First-principles data

- magnesium germanium nitride (I4̄2d): AK13 mean electronic relative permittivity 4.407, long-wavelength refractive index (mean over directions) 2.099, birefringence (extraordinary less ordinary index) 0.091
- MgY₄Se₇ (Cm), +3% uniaxial strain along [010], other dimensions held: GGA-PBEsol (remark: doubtful) mean electronic relative permittivity 8.472, long-wavelength refractive index (mean over directions) 2.911